Q: What does PET-OMAD-S (machine-learned potential) give for Ga2InP3 (space group Cmc21, no. 36)?
A: The energy of formation is -0.3 eV/atom.

Task: estimate the sX-LDA result for InAl5As3Sb3 (space group P3m1) (-0.5% biaxial strain in the (11-20) plane).
Answer: calculated smallest direct gap 0.655 eV

Task: estimate the SevenNet-l3i5 (machine-learned potential) result for MoRh3Al2 (space group P4/mmm).
Answer: elastic constant C44 102.5 GPa, Poisson's ratio (Hill average) 0.337, longitudinal speed of sound in a polycrystal 5.837 km/s, transverse speed of sound in a polycrystal 2.891 km/s and elastic Debye temperature 399.9 K

Q: What does PET-MAD-S 1.6 (machine-learned potential) give for AuHf4N2Zn (space group P-6m2, no. 187)?
A: The bulk modulus is 148 GPa.